First-principles data

C2H5LiO2 (Pbca)
functional: r²SCAN with spin–orbit coupling
spin-orbit-induced spin splitting in the valence band: 0.00 meV
valence-band spin-splitting constant: 0.00 eV Å
CB spin splitting: 0.00 meV
SOC-induced spin-splitting parameter α (conduction band): 0.00 eV Å